First-principles data

monoclinic zirconia (space group P21/c), complex of a substitutional Sc impurity at the Zr site and an O vacancy defect, charge +2, spin 1/2, on the O site with 3 Zr at a mean 2.09 Å, about C1 symmetry, nucleus: Sc with 6 O at 2.04 to 2.17 Å, part of the defect, 2.17 Å from the atom with the most spin
functional: HSE06 hybrid DFT
remark: transition-metal guests' couplings missed their lab check
Fermi contact hyperfine coupling of ⁴⁵Sc: -12.8 MHz
anisotropic hyperfine constant b of ⁴⁵Sc (A∥ = a + 2b): 1.69 MHz